crystal & symmetry & system & measured & functional & remark & result \\
\hline
Cd6SSe3Te2 & P3m1 & neutral tellurium monovacancy (V_Te) (site 1 of 2), 36-atom supercell & - & hybrid DFT (HSE06) & - & calculated widest gap near the Fermi level 0.941 eV; calculated gap between filled and empty levels 0.941 eV \\
Cu4TiS4 & I-42m & - & - & GLLB-SC & - & calculated smallest direct gap 2.834 eV \\
MoWSeTe3 & P3m1 & substitutional bromine impurity at the selenium site (Br_Se), site fraction 1/4 & - & rev-vdW-DF2 & - & substitution energy 0.75 eV \\
Sn2GeSiO8 & C2 & - & - & DFT (PBE) & - & formation energy -1.76 eV/atom \\
lacunar spinel GaMo4Se8 & - & - & - & DFT (PBEsol) & - & formation energy -0.62 eV/atom \\
Bi3SbO4Br4 & - & two-dimensional crystal & - & DFT (PBEsol) & doubtful & electron affinity 4.70 eV \\
AlB5N6 & Cm & Se substituting for N (site 2 of 6), 1 in 18 & - & SevenNet-0 (machine-learned potential) & doubtful: it includes the strain energy of another functional's geometry & substitution energy 3.97 eV \\
VNbN2 & P-6m2 & (11-20)-oriented surface, 8.6-Å-thick slab & - & DFT (PBE) & - & density of states within about 0.2 eV of the Fermi level 0.657 states/eV per atom \\
Pt2STe2Se & P3m1 & - & - & r2SCAN+rVV10 & - & density of states within about 0.4 eV of the Fermi level 0.246 states/eV per atom \\
CoFeBeSi & F-43m & (110)-oriented surface, 5.6-Å-thick slab & - & DFT (PBEsol) & doubtful & mean distance to the nearest neighbour 2.273 Å; distance between the film's outermost nuclei 3.840 Å; shortest distance between two atoms 2.257 Å \\
SiC (silicon carbide) & Imm2 & substitutional nitrogen impurity at the carbon site (N_C), 6.25% N doping, +2.25% biaxial strain in the (110) plane & undoped SiC (phase not stated): band gap = 2.86 eV (298 K, one of two polymorphs) & hybrid DFT (HSE06) & - & calculated widest gap near the Fermi level 1.606 eV; calculated gap between filled and empty levels 0.000 eV \\
Co2PdSi6 & P-3m1 & (10-11)-oriented surface, 6.2-Å-thick slab & - & DFT (LDA) & - & density of states within about 0.2 eV of the Fermi level 0.329 states/eV per atom \\